Computed values

When the etch step (*O)3SiF + HF(g) + H2O(g) → (*O)2SiF2 + *OH + H2O(g) (HF breaking the Si-O back bond, with H2O as the proton's relay) on α-quartz SiO2(10-10) with 7.6 vicinal silanols per nm² (1.31 nm² cell) is calculated with r2SCAN+rVV10 (remark: the reference surface relaxed to a lower form), the lower bound for the TS imaginary mode (magnitude) is 157 cm^-1.